Simulation summary

| Crystal | Symmetry | System | Theory | Volume in PBEsol [Å³ per atom] | Formation energy in PBEsol [eV per atom] |
|---|---|---|---|---|---|
| NaZnP | P4/nmm | compare: structure | PBEsol | 18.33 | -0.412 |